DFT results

Calculations on CdSnP2 (I-42d) (on the lattice of ZnSnP2) with HSEsol yield a calculated E_g (direct) of 1.752 eV. Measurements on unstrained CdSnP2 (chalcopyrite, I-42d) find a band gap of 1.17 eV (direct, lowest interband transition A).
With HSEsol, we obtain for monoclinic ScLaBr4Cl2 (#6) ([001] axis strained by +1.5%, remaining dimensions unchanged) a calculated E_g (direct) of 3.597 eV.
Calculations on Zn2SSe (P-4m2) with HSEsol yield a calculated E_g (direct) of 2.701 eV.
Calculations on monoclinic AlGa7P6Sb2 (#6) with PBE0 yield a calculated E_g (direct) of 1.571 eV.
Calculations on rhombohedral InY3N4 (#166) (uniaxial [0001] strain of -2.4%) with PBEsol yield a calculated E_g (direct) of 1.458 eV.
With HSE06@PBE, we obtain for hexagonal Ga2SeS (#187) (uniaxial [1-100] strain of -2.4%) a calculated E_g (direct) of 1.982 eV.
Calculations on monoclinic GeSi5N8 (#6) ([100] axis strained by +2%, remaining dimensions unchanged) with HSE06@PBE yield a calculated E_g (direct) of 5.412 eV.
With GLLB-SC, we obtain for trigonal Zn2CdMgS4 (#156) (uniaxial [0001] strain of -2%) a calculated E_g (direct) of 3.033 eV.
With optB88-vdW, we obtain for MgZnW2O8 (P2) a calculated E_g (direct) of 3.036 eV.
Calculations on K2TaNbO6 (R3m) (-1.5% biaxial strain in the (11-20) plane) with LDA yield a calculated E_g (direct) of 1.721 eV.
With HSE06@PBE, we obtain for monoclinic Al2In2As3Sb (#6) a calculated E_g (direct) of 1.015 eV.
Calculations on tetragonal Ti2LaKO6 (#123) with HSE06 yield a calculated E_g (direct) of 3.513 eV.
Calculations on monoclinic In4S3Se3 (#10) (under biaxial strain of -1.5% in the (001) plane) with r2SCAN+D3(BJ) yield a calculated E_g (direct) of 0.670 eV.
With HSE06@PBE, we obtain for cubic K2TeCl6 (#225) (fixed Tl2TeCl6 cell) a calculated E_g (direct) of 3.403 eV.
With PBE+D4, we obtain for cubic double perovskite AlSr2SbO6 ([110] axis strained by +2.25%, remaining dimensions unchanged) a calculated E_g (direct) of 1.172 eV.
Calculations on tetragonal AlGaAg2S4 (#82) (under biaxial strain of +2.4% in the (001) plane) with WC yield a calculated E_g (direct) of 1.468 eV.